compound; symmetry; functional; bulk elastic modulus [GPa]
Ca2AsH; P4/nmm; PBEsol; 51
YRhZn4; F-43m; r2SCAN; 117